First-principles data

* YCaCuNa2S4 (No. 111): DFT-r2SCAN electron effective mass 0.52 m_e
* SnPbSe2 (No. 129), (100)-oriented surface, 8.7 Å film: DFT-PBEsol mean distance to the nearest neighbour 2.802 Å, distance between the film's outermost nuclei 6.351 Å, shortest distance between two atoms 2.770 Å